Calculated properties

Crystal	System	Theory	Result
reactant complex of the gas-phase protolysis Ni(tmeda)Cl2 + (CH3)2NNH2 → Ni(CH3N(CH3)NH)(tmeda)Cl + HCl	triplet; tmeda: tetramethylethylenediamine	ωB97X-D3(BJ)	H-Cl distance (bond that the reaction forms) 2.27 Å; H-Cl Mayer bond order (bond that the reaction forms) 0.09
pre-reactive complex for the protonolysis reaction Ta(OH)Cl$_4$ + H$_2$O → Ta(OH)$_2$Cl$_3$ + HCl in the gas phase	in the singlet electronic state	ωB97X-D3(BJ)	H-Cl distance (bond that the reaction forms) 2.71 Å; H-Cl Mayer bond order (bond that the reaction forms) 0.00
transition state for protolytic cleavage in the gas-phase reaction of MoOCl$_3$ and CH$_3$CH(CH$_3$)OH to form MoO(CH$_3$CH(CH$_3$)O)Cl$_2$ plus HCl	on the doublet potential energy surface	ωB97X-D3(BJ)	H-Cl distance (forming bond) 1.37 Å; H-Cl Mayer bond order (forming bond) 0.77